Calculated properties

Calculations on 2H-tungsten diselenide (P63/mmc) with revPBE yield a CBM effective mass of 0.46 mₑ.

With r2SCAN meta-GGA, we obtain for Co1 Ni2 Pd1 Pt1 (Pm) (1 + 1 superlattice) a magnetic moment per atom of 0.8 μ_B/atom.

With PBE+D3(BJ), we obtain for a sheet of CdSc2Se4 (two layers, parallel, Se over Sc) a CBM depth below vacuum of 4.1 eV.

With PBE+D3(BJ), we obtain for a 2D sheet of Ga2 S1 Se1 (two layers, turned 180°, S over a hollow) (remark: doubtful) an ionization potential of 5.4 eV.

Calculations on a 2D sheet of In1 S1 Sc1 Te2 (two layers, turned 180°, S over In) with PBE+D3(BJ) yield a cell length a of 4.040 Å, a mean nearest-neighbour distance of 2.750 Å, a thickness excluding van der Waals radii of 16.18 Å and a center-to-center interlayer distance of 9.613 Å.

Calculations on SrZnF4 (P4/mmm) with PBEsol+D3(BJ) (remark: doubtful) yield a direction-averaged hole mass m_h (harmonic mean) of 1.786 mₑ.

With DFT (PBE), we obtain for Li2MgAg (Pmma) (2 + 2 superlattice) a calculated density of 3.367 g/cc, a mean nearest-neighbour distance of 2.804 Å, a cell length a of 4.348 Å, a b of 3.949 Å, a unit-cell parameter c of 8.391 Å and a mean bond length at the Mg site for 8-fold coordination of 2.929 Å.

Calculations on a 2D sheet of Cd2 Cl1 P1 (two layers, parallel, Cd over a hollow) with HSE06 hybrid DFT (remark: doubtful) yield a CBM depth below vacuum of 4.5 eV.

With PBE+D3(BJ), we obtain for a sheet of MoS2 (two layers, parallel, S over a hollow) a calculated E_g^dir of 1.684 eV.

With DFT (PBE), we obtain for Cu1 Ga1 S1 Se1 (P-4) (2 + 2 superlattice) a calculated band gap of 0.3 eV. In experiments on Cu1 Ga1 S1 Se1 (I-42d), the optical gap is 1.92 eV (temperature not clearly stated, probably 77 K, absorption).

Calculations on Ge1 Pb1 Si1 Sn1 (Pmm2) (3 + 3 superlattice) with SevenNet-0 (machine-learned potential) yield a volume per atom of 31 Å³ per atom.

Calculations on La1 Mg1 O4 Sc1 (P4/nmm) (2 + 2 superlattice) with DFT (PBEsol) yield a heat of formation of -3.1 eV per atom.

Calculations on Ag1 Ga2 Li1 O4 (P3m1) (1 + 1 superlattice) with SevenNet-0 (machine-learned potential) yield a bulk modulus B_0 of 90 GPa.

With PET-OMat-S (machine-learned potential), we obtain for C1 Hf3 N1 (R-3) a volume per atom of 14 Å³ per atom.

Calculations on Al1 Cu2 Ir1 Mo2 Ni2 (Pmmm) (2 + 2 superlattice) with DFT (PBE) yield an average DOS within approximately ±0.4 eV of the Fermi level of 1.032 states/eV per atom.

Calculations on S1 Se7 Ta4 (Cm) with PBE+D3(BJ) yield a volume per atom of 21 Å³ per atom.

With DFT-LDA, we obtain for a 2D sheet of platinum diselenide (PtSe2) (two layers, turned 180°, Se over Se) a CBM depth below vacuum of 4.7 eV.

Calculations on HgZnSeS (P3m1) (3 + 3 superlattice) with MACE-MPA-0 (machine-learned potential) yield a heat of formation of -0.4 eV per atom.

Calculations on 3R-MoSe2 (R3m) with PBE+D3(BJ) yield a low-frequency dielectric constant of 15. Experiment gives MoSe2 (P63/mmc) a static permittivity of 20 (in the basal plane).

With PET-OMat-S (machine-learned potential), we obtain for Ge1 Ni2 Si1 Ti2 (R3m) (1 + 1 superlattice) a volume per atom of 15 Å³ per atom.

Calculations on C2 Cs2 Pt1 (P-3m1) with DFT (PBE) yield a heat of formation of -0.1 eV per atom.

With PW91, we obtain for BaLaAl2Si2 (P6/mmm) (2 + 2 superlattice) an average DOS within approximately ±0.4 eV of the Fermi level of 0.523 states/eV per atom.

Calculations on a 2D sheet of As1 Br1 Zr1 with PBE+D3(BJ) (remark: doubtful) yield a CBM depth below vacuum of 3.6 eV.

With DFT (PBEsol), we obtain for Pd1 Pt3 Si4 (Pm) an average DOS within approximately ±0.4 eV of the Fermi level of 0.245 states/eV per atom.